{"compound": "Sc2IrCu", "space_group": "P4/mmm, No. 123", "system": "Ir_Cu⁰, 32-site supercell, all Δμ = 0 relative to the elemental phases", "method": "PET-OMat-S (machine-learned potential)", "energy of formation [eV]": -1.50}